Calculated properties

DD-r²SCAN predicts that the Zn-Li pair (Zn_{Si}–Li_{i}) in silicon (ground-state structure at each charge state q) has a lowest eigenvalue of the elastic dipole tensor in charge state 0 (positive for lattice expansion) of -0.4 eV, a middle principal value of the elastic dipole tensor Pij at q = 0 (positive = expands the crystal) of 6.5 eV and a P1 in the 0 charge state (elastic dipole principal values ordered P1 ≥ P2 ≥ P3, positive for dilatation of the crystal) of 7.8 eV.

r²SCAN+rVV10 predicts that the removal of one surface atom as IrCl2(g) on Ir(111), with a quarter layer of O in fcc hollows (2×2), after adsorbing 11.8 Cl per nm² (1.02 nm² cell) (remark: not checked against measurements; a rebuilt layer, which a real surface needn't reach; an upper bound; its electronic state is in doubt; r2SCAN+rVV10's magnetism here may be an artefact) has a removal energy at the easiest site found, with any ligands taken from the surface of 4.14 eV.